Formula; System; Theory; Remark; Arrhenius activation energy of the reaction from the adsorbed state (250 °C) [eV]; Log10 of the rate constant of the reaction from the adsorbed state in s⁻¹ (250 °C); Log10 of the reverse rate constant in s⁻¹ (250 °C); Log10 of the reaction probability per collision (250 °C)
amorphous SiO2 surface with an OH density of 4.1 nm⁻²; "reaction [C5H9O2]* + Ru(tmm)(CO)3 → [C5H9O2]Ru(tmm)(CO)2* + CO (Ru(tmm)(CO)3 = tricarbonyl(trimethylenemethane)ruthenium) at a full inhibitor layer of pivalic acid (bound by tBuCOOH + OH* → C5H9O2* + H2O; 2.8 per nm²), 1.45 nm² supercell, gas pressure 10 Pa"; transition-state theory on rev-vdW-DF2//r²SCAN+rVV10; "not checked against measurements; an unconfirmed saddle; one patch of a glass that a learned potential made; the slab has a lower form; with estimated vibrations"; 2.07; -8.0; 9.2; -21.3